Computed values

When TlSr₂PuBr₈ (P2/m) is calculated with r2SCAN+U, the unsigned on-site spin magnetic moment (Pu, w/ SOC) is 4.65 μB and the total spin magnetic moment with spin-orbit coupling is 4.86 μB per formula unit.

When Gd₄SnSe₃ (I4/mmm) is calculated with r2SCAN+rVV10, the unsigned on-site spin magnetic moment (Gd, w/ SOC) is 7.04 μB.

We ran r2SCAN+rVV10 on K3Np2PuTe6 (C2/m) and found that its unsigned on-site spin magnetic moment (Np, w/ SOC) is 3.71 μB, its unsigned on-site spin magnetic moment (Pu, w/ SOC) is 4.83 μB and its total spin magnetic moment with spin-orbit coupling is 12.63 μB per formula unit.

When Mg₂CdOsO₆ (R3) is calculated with r2SCAN, the unsigned on-site spin magnetic moment (Os, w/ SOC) is 0.88 μB and the total spin magnetic moment with spin-orbit coupling is 1.91 μB per formula unit.

We ran r2SCAN+rVV10 on Sr4SnSbO (Cmcm) and found that its unsigned on-site spin magnetic moment (Sn, w/ SOC) is 0.20 μB.

We ran r2SCAN+U on CuUCl5 (C2/c) and found that its unsigned on-site spin magnetic moment (U, w/ SOC) is 1.81 μB and its total spin magnetic moment with spin-orbit coupling is 1.90 μB per formula unit.

We ran r2SCAN+U on Ba₂LaWO₆ (P2₁/c) and found that its unsigned on-site spin magnetic moment (W, w/ SOC) is 0.42 μB and its total spin magnetic moment with spin-orbit coupling is 0.97 μB per formula unit.

When AlAmO₃ (I4/mcm) is calculated with r2SCAN, the unsigned on-site spin magnetic moment (Am, w/ SOC) is 5.38 μB and the total spin magnetic moment with spin-orbit coupling is 5.84 μB per formula unit.

When CoHf₃S₆ (R3̄) is calculated with r2SCAN, the unsigned on-site spin magnetic moment (Co, w/ SOC) is 1.82 μB and the total spin magnetic moment with spin-orbit coupling is 1.75 μB per formula unit.

We ran r2SCAN+U on TlV₂WO₈ (C2/m) and found that its unsigned on-site spin magnetic moment (V, w/ SOC) is 0.18 μB, its unsigned on-site spin magnetic moment (W, w/ SOC) is 0.33 μB and its total spin magnetic moment with spin-orbit coupling is 0.98 μB per formula unit.

We ran r2SCAN on Co₂Pt (Cmcm) and found that its unsigned on-site spin magnetic moment (Co, w/ SOC) is 2.06 μB, its unsigned on-site spin magnetic moment (Pt, w/ SOC) is 0.38 μB and its total spin magnetic moment with spin-orbit coupling is 4.19 μB per formula unit.

We ran r2SCAN+rVV10 on CsCeTe4 (P4/nbm) and found that its unsigned on-site spin magnetic moment (Ce, w/ SOC) is 0.97 μB and its total spin magnetic moment with spin-orbit coupling is 0.99 μB per formula unit.

When ThPu₂Se₃ (C2/m) is calculated with r2SCAN+rVV10, the unsigned on-site spin magnetic moment (Pu, w/ SOC) is 4.83 μB.

We ran r2SCAN+rVV10 on Rb2Gd2Te3S (P3m1) and found that its unsigned on-site spin magnetic moment (Gd, w/ SOC) is 6.98 μB.

We ran r2SCAN+U on AlVSbO6 (P42nm) and found that its unsigned on-site spin magnetic moment (V, w/ SOC) is 0.82 μB.

When Am₄ZrO₁₀ (R3̄m) is calculated with r2SCAN, the unsigned on-site spin magnetic moment (Am, w/ SOC) is 4.61 μB and the total spin magnetic moment with spin-orbit coupling is 19.35 μB per formula unit.

When TlBa₂RuO₆ (C2/m) is calculated with r2SCAN, the unsigned on-site spin magnetic moment (Ru, w/ SOC) is 1.57 μB.

When Eu₂Cu(SO₄)₂(TeO₃)₂ (P1̄) is calculated with r2SCAN, the unsigned on-site spin magnetic moment (Eu, w/ SOC) is 6.05 μB, the unsigned on-site spin magnetic moment (Cu, w/ SOC) is 0.51 μB and the total spin magnetic moment with spin-orbit coupling is 12.95 μB per formula unit.

We ran r2SCAN on Ca2UPuN4 (P2/m) and found that its unsigned on-site spin magnetic moment (U, w/ SOC) is 1.01 μB, its unsigned on-site spin magnetic moment (Pu, w/ SOC) is 3.96 μB and its total spin magnetic moment with spin-orbit coupling is 5.77 μB per formula unit.

We ran r2SCAN on CuZn₃W₄O₁₆ (P2) and found that its unsigned on-site spin magnetic moment (Cu, w/ SOC) is 0.71 μB and its total spin magnetic moment with spin-orbit coupling is 1.00 μB per formula unit.

We ran r2SCAN+rVV10 on Rb2NpBr4Cl2 (C2/m) and found that its unsigned on-site spin magnetic moment (Np, w/ SOC) is 2.72 μB and its total spin magnetic moment with spin-orbit coupling is 2.88 μB per formula unit.

When Rb₂KPuBr₆ (P2₁/c) is calculated with r2SCAN+U, the unsigned on-site spin magnetic moment (Pu, w/ SOC) is 4.64 μB and the total spin magnetic moment with spin-orbit coupling is 4.85 μB per formula unit.

We ran r2SCAN on Li₂UHf₂S₆ (C2/m) and found that its unsigned on-site spin magnetic moment (U, w/ SOC) is 2.15 μB.

We ran r2SCAN on Hf₂VGe₂ (P4/mbm) and found that its unsigned on-site spin magnetic moment (V, w/ SOC) is 1.33 μB.